First-principles data

cubic Rh<sub>6</sub>Zn<sub>2</sub>B in Fm-3m by r2SCAN => bulk modulus 224 GPa